In₂Al₂N₃As (#25)
functional: PET-OMat-S (machine-learned potential)
remark: without LO-TO splitting
highest Γ-point phonon frequency: 593 cm⁻¹

TiTa₂W₃ (#10)
functional: AM05
mean density of states in a window of roughly ±0.2 eV centred on E_F: 0.989 states/eV per atom

CaAuHg₃ (#107), same cell size and shape as CaAuZn₃
functional: DFT-PBEsol
mean density of states in a window of roughly ±0.2 eV centred on E_F: 0.398 states/eV per atom

LiGaCl₄ (#82)
functional: DFT-PBEsol
heat of formation: -1.42 eV atom⁻¹

Mg2Cd3S3Se2 (R3m), -1.5% biaxial strain in the (0001) plane
functional: DFT-PBEsol
remark: without LO-TO splitting
highest Γ-point phonon frequency: 360 cm⁻¹

Sn₄TiS₄Se₆ (#156), (0001) biaxial strain, ε = +1.5%
functional: HISS
computed minimum direct band gap: 1.571 eV

Na2SrSnS4 (I-42m)
functional: DFT-PBEsol
remark: without LO-TO splitting
highest Γ-point phonon frequency: 336 cm⁻¹

CrZrAs₂ (#164)
functional: r2SCAN+rVV10
mean density of states in a window of roughly ±0.4 eV centred on E_F: 0.422 states/eV per atom
maximum local spin moment: 3.105 μB

Sr3Zn3BiAs2H3 (R3)
functional: DFT-PBEsol
remark: without LO-TO splitting
highest Γ-point phonon frequency: 1234 cm⁻¹

Ta₅Cu (#12)
functional: DFT-r2SCAN
frequency of the lowest Γ-point optical mode (negative values denote imaginary frequencies): 100.2 cm⁻¹

In₃Ga₂Bi₂ (#12)
functional: OFR2
remark: doubtful: it relaxed to a cell whose proportions differ from the given one's by over 8%
average volume per atom: 27.2 Å³/atom

Cu2O (Pn-3m), -1.5% uniaxial strain along [110]
functional: DFT-r2SCAN
density: 6.215 g cm⁻³
mean nearest-neighbour (NN) spacing: 1.838 Å
shortest bond length from Cu to its first coordination sphere: 1.837 Å
longest center-to-vertex distance in the Cu coordination polyhedron: 1.839 Å
average transverse strain: 0.702 %
lab value: unstrained Cu2O (Pn-3m): density = 6.1 g/cm³